Simulation summary

- FeSi (No. 12), (401) slab: r²SCAN γ_surf 1.83 J m⁻²
- Rb3SbTe3Se (R3m), (10-11) surface: r²SCAN+rVV10 γ_surf 0.30 J m⁻²
- YMgCu4 (Cmmm), (001) surface: r²SCAN γ_surf 1.32 J m⁻²
- Mn2RhO6 (P42/mnm), (110) surface: r²SCAN γ_surf 1.28 J m⁻²